First-principles data

a free-standing (110) film of 8 cation layers cut from cubic (Fm-3m) ZrO2, with 3 H2O taken up on each face per 36 Å² cell
functional: LDA on r2SCAN+rVV10 geometries
remark: not checked against measurements; the film left that phase as it relaxed, and what it became depends on the search; some molecules are loosely bound and turn easily; sensitive to the arrangement of H
magnitude of the vacuum-level offset between the two faces: 0.00 eV